| Crystal | Space group | Theory | Electron effective mass mn* (density of states) [m_0] | Nc at 300 K [cm⁻³] | ΔE to next CB [eV] | Effective mass of a hole (m*h) [m_0] | Hole density-of-states effective mass [m_0] | Valence-band effective DOS at 300 K [cm⁻³] |
|---|---|---|---|---|---|---|---|---|
| C6H8BrN | Pnma, no. 62 | r2SCAN+rVV10 | 12 | 1e+21 | 0.00 | 35 | 30 | 4.1e+21 |